DFT results

## AsMgPSn (#24)
PBEsol results
remark: without LO-TO splitting
highest zone-center phonon: 337 cm⁻¹

## Al4GaP5 (#82), +1% biaxial strain in the (110) plane
r2SCAN results
remark: without LO-TO splitting
highest zone-center phonon: 436 cm⁻¹